Computed values

Within transition-state theory on HSE06-D3(BJ)//r2SCAN+rVV10, bis(ethylcyclopentadienyl)ruthenium adsorbed on a full inhibitor layer of 3-hexyne (bound by hexyne + H* → C6H11*; 2.7 per nm²) on a-MoO3 surface (4.1 OH nm⁻²) representing the native oxide of molybdenum (in-plane cell area 1.46 nm²) (remark: not checked against measurements; one patch of a glass that a learned potential made; with estimated vibrations) is found to have an Arrhenius parameter E_a of molecular desorption at 250 °C of 0.57 eV, a log10 of the rate constant for non-dissociative desorption in s⁻¹ at 150 °C of 11.4 and a log10 of the rate constant for non-dissociative desorption in s⁻¹ at 250 °C of 12.7.